{"compound": "wurtzite ZnO with Ge on 4.17% of the cation sites and compensating vacancies on 4.17% of the cation sites", "system": "stress-free, one quasi-random Zn44Ge2O48 cell", "method": "r2SCAN+rVV10", "mean internal parameter u": 0.3814}
{"compound": "hexagonal boron nitride", "system": "nitrogen on the boron site, N↑ − N↓ equivalent to 1 μB at q = +1 and 0 μB at q = 0", "method": "DD-r2SCAN", "remark": "other motions may carry the capture; such barriers missed their lab check, and real ones can be far lower", "Marcus capture barrier (electron capture at charge +1) [eV]": 2.34}
{"compound": "amorphous InZnO_x (In/Zn = 1/3)", "system": "In atom (bonded to 5 O; 3.63 Å from the defect) at an O vacancy with one H 3.2 Å away (charge -1; as H on metal; the missing O was bonded to 4 Zn; the metals nearest to the vacant site are Zn at 1.5 Å, Zn at 1.6 Å, Zn at 2.0 Å, Zn at 2.7 Å and Zn at 3.2 Å)", "method": "r²SCAN", "remark": "such values missed their lab check, which had only other elements; a learned potential made the glass; it may ionize in a larger cell; metals trap two of the electrons, and in HSE06 such forms are almost never as stable as charge +1", "quadrupole coupling C_Q of ¹¹⁵In [MHz]": -186, "field-gradient asymmetry η": 0.89}
{"compound": "first intermediate in the aqueous cleavage of the Si-O bond of Si(OSiH3)3-OH (a cluster model of SiO2) by water (helped by H2PO4⁻)", "system": "3 further explicit waters, etchant at 1 mol/L, associative path; at this point: adduct", "method": "ωB97M-V/SMD//B3LYP-D4", "Si-O Wiberg bond order (bond to the leaving group)": 0.66, "intrinsic atomic orbital charge on the central Si [e]": 1.87, "intrinsic atomic orbital charge on the leaving O [e]": -0.84}